{"formula": "cubic Y3LaN4", "sg": "Pm-3m, no. 221", "xc": "GGA-PBEsol", "remark": "doubtful: it includes the strain energy of another functional's geometry", "mixing energy relative to LaN and YN in the Fm-3m structure [meV per atom]": 71.35}
{"formula": "cubic YLa3N4", "sg": "Pm-3m, no. 221", "xc": "optB88-vdW", "remark": "doubtful: it includes the strain energy of another functional's geometry", "mixing energy relative to LaN and YN in the Fm-3m structure [meV per atom]": 68.38}